First-principles data

## rhombohedral Sc₂CBi in R3̄m
DFT (r2SCAN) results
ρλ product along the least favorable axis: 141 ×10⁻¹⁶ Ω m²